Computed values

the isolated neutral Rh–Xe diatomic system (lowest electronic state found, relative to the separated-atom limit) was studied in scalar-relativistic r²SCAN (remark: not checked against measurements), where its interaction energy at a separation of 0.35 Å equals 9052.4 eV, its interaction energy at a separation of 0.4 Å equals 6265.1 eV, its interaction energy at a separation of 0.45 Å equals 4535.8 eV, its interaction energy at a separation of 0.5 Å equals 3371.0 eV, its interaction energy at a separation of 0.6 Å equals 1917.8 eV and its interaction energy at a separation of 0.7 Å equals 1109.7 eV. SiH$_2$N(C(CH$_3$)(NCH(CH$_3$)$_2$))(CH(CH$_3$)$_2$)* → iPr-amd* + SiH$_2$* on the Ni-terminated δ-Ni$_2$Si(100) surface (axes b < a < c) (iPr-amd: N,N'-diisopropylacetamidinate) was studied in harmonic transition-state theory on RPBE//rev-vdW-DF2, where its base-10 logarithm of the forward reaction rate constant in s⁻¹ at 200 °C equals 7.3, its base-10 logarithm of the forward reaction rate constant in s⁻¹ at 300 °C equals 8.2, its base-10 logarithm of the forward reaction rate constant in s⁻¹ at 400 °C equals 8.8 and its lg(k$_{rev}$/s⁻¹) at 300 °C, site-normalised, unit coverages equals 9.3.